DFT results

HSE06 on r2SCAN geometries predicts that an O atom (bonded to 3 In and 1 Zn; 3.98 Å from the defect) at interstitial H (charge +1; as a hydroxyl; nearest metals Zn at 2.5 Å, Ga at 2.6 Å, In at 2.6 Å, Zn at 2.9 Å and In at 3.1 Å) in amorphous InGaZnO4 (cooled at 270 K/ps) (remark: such values missed their lab check; a learned potential made the glass) has a ¹⁷O NMR quadrupolar coupling parameter C_Q of 2.82 MHz.

HSE06 on r2SCAN geometries gives an O atom (bonded to 3 Ga at 1.82 to 2.00 Å) in non-crystalline Ga2O3 (defect-free, quenched sample 2) (remark: such values missed their lab check; a learned potential made the glass) a ¹⁷O NMR quadrupolar coupling parameter C_Q of 6.14 MHz.

LAK on r2SCAN geometries gives an O atom (bonded to 3 In and 1 Ga at 2.00 to 2.26 Å) in amorphous indium gallium zinc oxide with an atomic ratio of In:Ga:Zn = 2:1:1 (defect-free, quenched sample 6) (remark: such values missed their lab check; a learned potential made the glass) a ¹⁷O NMR quadrupolar coupling parameter C_Q of -1.39 MHz.